DFT results

- C₆H₂₃N₃NiO₇Te in P1̄, No. 2: rVV10 (remark: without LO-TO splitting) maximum zone-center phonon frequency (no LO-TO splitting) 3338 cm^-1
- MnIrCoSn in F4̄3m, No. 216: HSE06 DOS near EF (about ±0.2 eV) 0.246 states/eV per atom, spin polarization near the Fermi level 25.44 %, max. atomic spin moment ms 3.932 μ_B
- CoPdNi₄ in C2/m, No. 12, uniaxially strained by +3% along [100]: PBEsol maximum distance from Pd to its first-shell neighbors 2.581 Å, average transverse strain -1.007 %
- NbWMoSe₆ in Cm, No. 8: GFN1-xTB (tight binding) DOS near EF (about ±0.2 eV) 0.799 states/eV per atom
- In₂Si₂O₇ in Fd3̄m, No. 227, under biaxial strain of +2% in the (001) plane, other dimensions fixed: PBEsol (remark: doubtful: two programs disagree under PBEsol) E_strained − E_unstrained 12.68 meV atom⁻¹
- Ga2Al4AsSb5 in Pmm2: MS-B86bl volume per atom 28.7 Å³/atom
- Co₂NiAl₃ in P3m1, No. 156: LDA total magnetic moment per atom 0.52 Bohr magnetons per atom
- TiW6Al in R-3m: PBEsol+DMFT largest lasting magnetic moment of any d shell in the paramagnetic regime 0.047 μ_B, largest instantaneous d-shell magnetic moment 1.580 μ_B, quasiparticle mass renormalisation 1.012
- C38-type MnAlGe, uniaxially strained by -1% along [100]: PBEsol DOS near EF (about ±0.2 eV) 0.556 states/eV per atom, spin polarization near the Fermi level -44.00 %, max. atomic spin moment ms 1.805 μ_B, E_strained − E_unstrained 0.429 meV atom⁻¹, uniaxial stress (tension positive) -1.123 GPa [expt.: unstrained MnAlGe (Cu2Sb type, P4/nmm): ordered moment 1.7 μB (for Mn, M(I) site)]
- ZnTl₃AsSe₄ in P1, No. 1: LDA (remark: doubtful: the gap is so narrow that the bands may be crossed or inverted) calculated Eg^dir 0.131 eV
- ordered Ba₀.₅Sr₀.₅Sn₂ in P2/m, No. 10: r2SCAN theoretical density 5.611 g/cc, mean nearest-neighbor separation 3.088 Å, unit cell dimension a 5.553 Å, lattice parameter b 4.650 Å, lattice parameter c 8.021 Å, β angle of the conventional unit cell 90.25 degrees
- Pt₂NiAgCo₈ in P2/m, No. 10, uniaxially strained by -1% along [010]: r2SCAN total magnetic moment per atom 1.40 Bohr magnetons per atom